Computed values

| Crystal | System | Functional | Remark | Relative potential energy (reference: substrate at rest, projectile far from the surface) [eV] |
|---|---|---|---|---|
| bare monoclinic HfO2(-111) | one impact of a neutral 25 eV O atom, incident along the normal, on a line that passes 0.80 Å from O 1.2 Å below the top and 1.59 Å from Hf 1.2 Å below the top, slab at 0 K, at the moment of the greatest force on the projectile | r2SCAN | not checked against measurements; one trajectory, not a mean | 7.55 |
| Si(100)-(2×1), with one Br on each dimer atom | one impact of a neutral 5 eV H atom, incident along the normal, on a line that passes 0.93 Å from Br 2.1 Å above the top and 0.70 Å from Si at the top, slab at 0 K, at the moment of the greatest force on the projectile | r2SCAN+rVV10 on r2SCAN geometries | not checked against measurements; one trajectory, not a mean | 4.20 |
| rearranged configuration of F- and NH-bearing amorphous Si3N4 | one impact of a neutral 50 eV Ar atom, incident at 75° from the normal, on a line that passes 1.95 Å from F 0.4 Å below the top and 1.99 Å from H 0.7 Å above the top, slab at 0 K, at the moment of the greatest force on the projectile | r2SCAN | not checked against measurements; one trajectory, not a mean; a learned potential made the glass | 7.21 |